## orthorhombic Ti3AlCu12 [Fmm2, No. 42]
SOGGA results
remark: doubtful: it includes the strain energy of another functional's geometry
mixing energy relative to TiCu3 and AlCu3 in the Pmmn structure: 14.24 meV atom⁻¹

## rhombohedral BaPb2Sc4O9 [R-3m, No. 166]
MACE-MPA-0+D3(BJ) (machine-learned potential) results
remark: doubtful: the cell and its end members may not have kept one structure
mixing energy relative to Ba3Sc4O9 and Pb3Sc4O9 in the R-3m structure: -32.16 meV atom⁻¹

## V3WCr [C2/m], (001) surface, 5.8 Å film
DFT (PBEsol) results
γ_surf: 3.32 J m-2

## tetragonal cadmium diarsenide [I4122, No. 98], aluminum-for-arsenic substitution (AlAs), 1 of 16 replaced
DFT (r2SCAN) results
c-axis length: 4.724 Å
⟨dNN⟩ (dopant site, 4-fold coordination): 2.623 Å
volume change per atom: 0.611 %

## trigonal BaCa3Pd8 [P3m1, No. 156], yttrium-for-calcium substitution (YCa) (next to 4 Ca and 12 Pd), 1 of 9 replaced
DFT (r2SCAN) results
ΔE_sub: -0.35 eV

## tetragonal FeNiZn2 [P4mm, No. 99]
DFT (PBEsol) results
density of states within about 0.4 eV of the Fermi energy: 0.558 states/eV per atom
spin polarization around the Fermi energy: -15.10 %
maximum local spin moment: 2.354 Bohr magnetons

## monoclinic HfPtSi [P21/m, No. 11], (0 1 0) surface plane, film thickness 7.8 Å
DFT (r2SCAN) results
mean distance to the closest neighbouring atom: 2.530 Å
slab thickness between the outermost nuclei: 6.263 Å
minimum interatomic distance: 2.384 Å

## ZrGe3, thin film exposing the (001) face, around 10 Å in thickness
hybrid DFT (HSE06) results
work function φ: 4.25 eV

## rhombohedral Ca4AgAu2Bi [R-3m, No. 166]
DFT (r2SCAN) results
V/N: 26.6 A^3/atom

## hexagonal Ni6Ge2Si [P-62m, No. 189], copper-for-nickel substitution (CuNi) (13-fold site), 1 of 18 replaced
HSEsol results
density of states within about 0.4 eV of the Fermi energy: 0.189 states/eV per atom

## Ag3Zn4Al4 [P-1], (100) surface, 4.7 Å film
hybrid DFT (HSE06) results
remark: doubtful: it includes the strain energy of another functional's geometry
γ_surf: 0.93 J m-2

## tetragonal MnNi14As [P4/mmm, No. 123], neutral vacant nickel site (VNi) (site 3 of 5), 32-atom simulation cell
DFT (PBEsol) results
density of states within about 0.4 eV of the Fermi energy: 1.380 states/eV per atom
spin polarization around the Fermi energy: -37.45 %
total spin moment per cell: 18.92 Bohr magnetons
maximum local spin moment: 3.097 Bohr magnetons